First-principles data

| Crystal | Space group | System | Theory | Result |
|---|---|---|---|---|
| MoO2 | Fm-3m | (111) surface, thickness t = 8.5 Å | r2SCAN+D3(BJ)-ATM | ionization potential 5.3 eV |
| Na3LiBe4Sb4 | I4mm | - | MGGAC | theoretical band gap 1.3 eV |